Calculated properties

[r²SCAN+rVV10 with HSE06 band edges] Sc(0001) on CaF2(110) (fluorite structure): ΦBn = 2.00 eV
[r²SCAN+rVV10 with HSE06 band edges] RuB2 (110)/SrZn2As2 (10-11) (remark: this method failed a lab check: a barrier's change between two metals on one substrate): ΦBn = 0.662 eV, ΦBp = 0.425 eV
[r²SCAN+rVV10 with HSE06 band edges] CoPt (100)/SiC (110) [F-43m] (remark: this method failed a lab check: a barrier's change between two metals on one substrate): ΦBn = 0.823 eV, ΦBp = 1.40 eV
[r²SCAN+rVV10 with HSE06 band edges] Ru (0001)/Si2CN4 (100) (remark: this method failed a lab check: a barrier's change between two metals on one substrate): ΦBn = 3.12 eV, ΦBp = 2.65 eV